Computed values

Crystal	Symmetry	Method	Remark	Formation enthalpy [eV/atom]
Ag2 Al2 Ba1 Mg1	P-3m1, No. 164	r2SCAN-L	-	-0.22
Ru1 Zn2 Zr1	P4/mmm, No. 123	HSE06	doubtful: it includes the strain energy of another functional's geometry	-0.30
Li2BaCaSb2	P-3m1	SCAN	doubtful: it includes the strain energy of another functional's geometry	-1.05
La2PtCu	Amm2	LDA	doubtful: it includes the strain energy of another functional's geometry	-0.61
SnTeS4	P2/m	r2SCAN+rVV10+SOC	-	-0.27
Cl6 Sn1 Sr1	Fm-3m, No. 225	SevenNet-0 (machine-learned potential)	-	-1.54
Ba6 S6 Se2 Zr1	Fm-3m, No. 225	revTPSS	doubtful: it includes the strain energy of another functional's geometry	-2.07
CuZr2N	R-3m	PBEsol	-	-0.95
Cu1 La2 Pd1	Amm2, No. 38	r2SCAN	-	-0.49
As1 Sc4 Se3	Cmmm, No. 65	PET-OMat-S (machine-learned potential)	-	-1.57
Cs2KInCl4	P2/m	PBEsol	-	-1.69
Cu2 In1 Pt1	I4/mmm, No. 139	LDA	-	-0.19
K4NiSb2S8	P-1	r2SCAN+rVV10	-	-0.88
Bi1 Ca2 I1 O6	R3, No. 146	AM05	doubtful: it relaxed to a cell whose proportions differ from the given one's by over 8%	-1.77
Ag1 B1 Se2	C2/c, No. 15	RPA@r2SCAN	-	-0.12
Na1 S2 Tl1	P-6m2, No. 187	LDA	doubtful: it includes the strain energy of another functional's geometry	-0.56
Ta2IrPtCu2Al2	P-4m2	PET-MAD-S 1.6 (machine-learned potential)	-	-0.49
Ag1 Cu3 Mg1 Sc1	R3m, No. 160	PET-OMat-S (machine-learned potential)	-	-0.18
As5 P3 Ta4	P1, No. 1	PET-OMAD-S (machine-learned potential)	-	-0.60
Po3 Se8 Te1	C2, No. 5	HSE06+D3(BJ)	-	-0.05
Cd2 Mg1 S6 Zn3	Cm, No. 8	MACE-MPA-0+D3(BJ) (machine-learned potential)	-	-0.89
Cu1 Mg3 Zn2	Cmmm, No. 65	LDA	doubtful: it includes the strain energy of another functional's geometry	-0.06
C1 Ta1 Zr3	Pm-3m, No. 221	PBEsol	-	-0.18
Ba2Ca4Sr3Mg3	C2/m	HSE06	-	-0.01
In1 Mg1 Sc2	Cmcm, No. 63	HSE06	-	-0.36
F6 Fe1 Rb1	R-3m, No. 166	HSE06	-	-2.18
Pd1 Pt2 Y1	P4/mmm, No. 123	AM05	-	-0.96
Br6 Li2 Te1	R-3, No. 148	rVV10	-	-1.18
CsTlTiF6	P312	vdW-DF3-opt2	-	-3.14
Al1 Mo1 Rh6	P4/mmm, No. 123	PET-OMAD-S (machine-learned potential)	-	-0.42
Cs3 Na2 Rb1 Sb2	P3m1, No. 156	PBEsol	-	-0.43
Ba1 Cl1 H1 S1	P63mc, No. 186	r2SCAN	-	-1.76